Simulation summary

PBEsol predicts that ZnMnCl2 (space group C2/m) has a heat of formation of -0.49 eV per atom. r²SCAN gives WTa5 (space group Cmmm) a volumetric mass density of 17.08 g/cm3, a mean nearest-neighbour distance of 2.810 Å, a cell length a of 4.634 Å, a b-axis length of 13.99 Å, a lattice constant c of 3.265 Å and an average W-site bond length (8 nearest neighbors) of 2.809 Å. PBEsol gives ordered Sc0.5Al0.5N (space group R3m) ((0001) biaxial strain, ε = +3%) (remark: without LO-TO splitting) a highest-frequency Γ mode without LO–TO splitting of 665 cm^-1. LDA predicts that Ca2Rb2H4ClF (space group I4/mmm) has a CBM effective mass of 0.45 mₑ. TM gives MoCrW (space group Fmm2) a calculated bandgap energy of 0.00 eV. WC predicts that NaLiBe2Sb2 (space group P-3m1) has a m_h* (harmonic average over directions) of 0.299 mₑ. GFN1-xTB (tight binding) gives Al2Ga2In3P7 (space group I-4m2) an elastic stiffness c44 of 39.93 GPa, a VRH Poisson's ratio of 0.306, an empirically predicted hardness H_V of 4.792 GPa, a polycrystalline longitudinal elastic wave velocity v_l of 5.474 km/s, an aggregate shear-wave velocity V_S of 2.892 km/s and a Debye characteristic temperature from elastic data of 335.6 K. HSE06 gives GaAl3P3Sb (space group Cm) (-3% uniaxial strain along [010], other dimensions held) a lowest ω_opt(Γ) (< 0 if imaginary) of 61.21 cm^-1. HSE06 gives In2YCsBrCl5 (space group P1) a CBM effective mass of 0.98 mₑ. PET-OMat-S (machine-learned potential) gives Li2Se (space group Fdd2) a lowest ω_opt(Γ) (< 0 if imaginary) of 47.97 cm^-1. BEEF-vdW predicts that ordered In0.75Ga0.25Sb (space group P-43m) has a lowest ω_opt(Γ) (< 0 if imaginary) of 33.23 cm^-1. LDA gives CdI2-type PdTe2 (uniaxially strained by -2.25% along [0001]) a density of states within about 0.2 eV of the Fermi energy of 0.479 states/eV per atom, an average Fermi velocity of 6.768 10⁵ m/s, an E_strained − E_unstrained of 2.208 meV per atom and a longitudinal stress in uniaxial tension (+) or compression (−) of -1.349 GPa. r²SCAN predicts that TlPF6 (space group R-3) has a lowest ω_opt(Γ) (< 0 if imaginary) of 50.53 cm^-1, an average high-frequency dielectric constant of 2.256 and a long-wavelength refractive index n_∞ averaged over polarisation directions of 1.502. HSE06 predicts that SnCdNa2Cl6 (space group R3) has a lowest ω_opt(Γ) (< 0 if imaginary) of 68.07 cm^-1. LDA predicts that 211 MAX phase AlV2C (uniaxially strained by -3% along [11-20]) has a density of states within about 0.2 eV of the Fermi energy of 0.532 states/eV per atom, an E_strained − E_unstrained of 11.61 meV per atom and a longitudinal stress in uniaxial tension (+) or compression (−) of -10.63 GPa. HSE12s predicts that LiO8 (space group C2) (remark: doubtful: it relaxed to a cell whose proportions differ from the given one's by over 8%) has a density of states within about 0.2 eV of the Fermi energy of 0.212 states/eV per atom. vdW-DF2 predicts that WSnSrO6 (space group P312) has a calculated direct band gap of 2.363 eV. vdW-DF3-opt1 gives CdCaO2 (space group P4/mmm) an E_mix (ref. CaO and CdO, both Fm-3m) of -19.93 meV per atom. HISS predicts that MoNa2Br6 (space group R-3) (uniaxially strained by -1.5% along [11-20]) has a total magnetic moment per atom of 0.22 Bohr magnetons per atom. SOGGA11 gives In2MgCa (space group Fm-3m) a heat of formation of -0.32 eV per atom. r²SCAN predicts that Ru2MoMg (space group P4/mmm) has a density of states within about 0.2 eV of the Fermi energy of 0.491 states/eV per atom, an average Fermi velocity of 3.887 10⁵ m/s, a directionally averaged bare plasma frequency of 4.378 eV, a bare in-plane plasma frequency ω_p,ab of 4.984 eV, an intraband plasma energy for polarisation parallel to the c axis of 2.796 eV and an orientationally averaged ρλ figure of merit of 13.36 10⁻¹⁶ Ω m². PBEsol gives Sn2CdPbSe4 (space group Pmmm) a calculated bandgap energy of 0.00 eV. MACE-MPA-0 (machine-learned potential) predicts that Sc2C (space group I41/amd) has a heat of formation of -0.47 eV per atom. PBEsol gives NbTiHfN3 (space group I4mm) an incompressibility of 283 GPa. SG4 gives PtCa2O4 (space group Cmmm) a lowest ω_opt(Γ) (< 0 if imaginary) of 117.2 cm^-1. r²SCAN gives Al3MnTiZr2 (space group P6mm) (remark: doubtful) an average volume per atom of 17.7 Å^3/atom. PET-MAD-S 1.6 (machine-learned potential) gives LuLaP2 (space group P4/mmm) (remark: without LO-TO splitting) a highest-frequency Γ mode without LO–TO splitting of 290 cm^-1. r²SCAN+D3(BJ)-ATM gives zinc-blende AlP (space group F-43m) (+1.2% uniaxial strain along [111]) an E_strained − E_unstrained of 1.480 meV per atom and a longitudinal stress in uniaxial tension (+) or compression (−) of 1.941 GPa. HSE03+SOC predicts that MgTaIr2 (space group Pmmm) has a density of states within about 0.2 eV of the Fermi energy of 0.394 states/eV per atom and an average Fermi velocity of 5.298 10⁵ m/s. HSE06 predicts that ε-InAu3 (uniaxially strained by -3% along [001]) has a calculated bandgap energy of 0.00 eV. PBEsol predicts that YNiAl (space group P-62m) has a calculated bandgap energy of 0.00 eV. MS-B86bl predicts that Zn2PtNiSr4N2 (space group I4/mmm) has a density of states within about 0.4 eV of the Fermi energy of 0.662 states/eV per atom and an E_mix (ref. Sr2NiZnN and Sr2PtZnN, both P4/mmm) of -7.315 meV per atom.